Simulation summary

| crystal | space group | system | method | result |
|---|---|---|---|---|
| PdCrO4 | I41md | (110) surface, 8.9 Å film | r2SCAN meta-GGA | density of states within about 0.2 eV of the Fermi level 0.182 states/eV per atom; spin polarisation near the Fermi level 99.39 %; largest spin moment on one atom 1.872 μB |
| CaAlAsO | P63mc | - | HSE06 hybrid DFT | formation energy -2.0 eV per atom |
| C15 Cr2Nb | Fd-3m, cubic | Pd_Cr, substitution level 1/16 | DFT-LDA | density of states within about 0.4 eV of the Fermi level 1.174 states/eV per atom |
| InGaSeTe | P63mc | sheet, 2 layers | DFT-LDA | computed smallest direct gap 0.968 eV |
| monoclinic GaInSe3 | C2/m, monoclinic | neutral Va_Se (2-fold site), vs. pure elements, 30 atoms/cell | r2SCAN+D3(BJ) | formation energy 2.5 eV |
| trigonal S2SeTeZn4 | P3m1, trigonal | neutral Va_Zn (site 1 of 8), supercell of 48 atoms | HSE06 hybrid DFT | computed widest gap near the Fermi level 1.067 eV; computed gap between filled and empty levels 0.000 eV |
| KHTe | P1 | I substituting for Te (6-fold site), 1 in 12 | DFT (PBEsol) | lattice constant a 5.521 Å; lattice constant b 5.524 Å; lattice constant c 6.299 Å; change in volume per atom -0.907 % |
| monoclinic ordered Sn0.6Ge0.4 | C2, monoclinic | Sb_Sn (site 1 of 6), substitution level 1/18 | HSE06 hybrid DFT | substitution energy 0.4 eV |